With DFT-PBEsol, we obtain for MgZrRhIn [F-43m] a hole effective mass m$_h$* harmonically averaged over directions of 0.777 mₑ, a Voigt–Reuss–Hill shear modulus of 48.49 GPa, a VRH Young's modulus of 129.0 GPa, a second-order elastic constant C$_{11}$ of 154.0 GPa and a second-order elastic constant C$_{12}$ of 113.2 GPa.
Calculations on Na2LiSc6Nb3N12 [Fmm2] with r2SCAN+D3(BJ) yield a hole effective mass m$_h$* harmonically averaged over directions of 1.465 mₑ, a frequency of the highest optical mode at Γ in the computed cell of 781.5 1/cm and an E$_{mix}$ (ref. LiSc$_2$NbN$_4$ and NaSc$_2$NbN$_4$, both Fmm2) of 0.056 meV per atom.
With DFT (LDA), we obtain for monoclinic ordered In$_{0.5}$Ga$_{0.5}$S [C2/c] a hole effective mass m$_h$* harmonically averaged over directions of 0.564 mₑ.
With r2SCAN+D3(BJ)-ATM, we obtain for a two-dimensional crystal of CdI2-type calcium iodide [P$\bar{3}$m1] (thickness 1 layer) a hole effective mass m$_h$* harmonically averaged over directions of 0.594 mₑ.
Calculations on BeAg2SiSe4 [I-4, #82] with MVS yield a hole effective mass m$_h$* harmonically averaged over directions of 0.579 mₑ.
With r2SCAN+SOC, we obtain for K2TeBr4I2 [C2/m] a hole effective mass m$_h$* harmonically averaged over directions of 1.709 mₑ.
Calculations on InAl4P4As [R3m] with PBEsol+D3(BJ) yield a hole effective mass m$_h$* harmonically averaged over directions of 0.326 mₑ.
Calculations on tetragonal K$_2$AuBr$_5$ [I4mm] with DFT-HSE06 yield a hole effective mass m$_h$* harmonically averaged over directions of 0.459 mₑ.
With SCAN+rVV10, we obtain for K3RbCdP2 [R3m] a hole effective mass m$_h$* harmonically averaged over directions of 2.304 mₑ and an E$_{mix}$ (ref. Rb$_4$CdP$_2$ and K$_4$CdP$_2$, both R$\bar{3}$m) of 3.319 meV per atom.
Calculations on monoclinic Be$_4$SiC$_3$N$_8$ [C2] with DFT-r2SCAN yield a hole effective mass m$_h$* harmonically averaged over directions of 0.666 mₑ and an E$_{mix}$ (ref. BeCN$_2$ and BeSiN$_2$, both I$\bar{4}$2d) of 73.65 meV per atom.
Calculations on triclinic Ag$_3$AuAl$_4$S$_2$Te$_6$ [P1] with EV93 yield a hole effective mass m$_h$* harmonically averaged over directions of 0.328 mₑ.
With DFT (LDA), we obtain for a sheet of Mo5S3Se7 [Cm] (1 layer) a hole effective mass m$_h$* harmonically averaged over directions of 0.603 mₑ.